First-principles data

Q: What does GAM give for L12 Mn3Ge (+1.6% (111) biaxial strain)?
A: The net magnetic moment μ is 2.85 μB per atom.
Experiment gives unstrained Mn3Ge (D0_22, I4/mmm) a saturation moment per atom of 0.23 μB (298 K, composition Mn3.4Ge).

Task: estimate the LDA result for cubic HfV [Pm-3m, #221] (parallel spin configuration).
Answer: net magnetic moment μ 0.47 μB per atom